According to MS2, TiNb2Fe2Pd [#107] (remark: doubtful: it includes the strain energy of another functional's geometry) has a ΔE_mix vs. P4/mmm Ti3Fe2Pd and P4/mmm Nb3Fe2Pd of -5.137 meV/atom.